Within ωB97X-D3(BJ), gaseous Sr(C5Me5)⁺ (singlet, cation of: (pentamethylcyclopentadienyl)strontium) is found to have a distance between the central Sr atom and a coordinating C atom of 2.617 Å.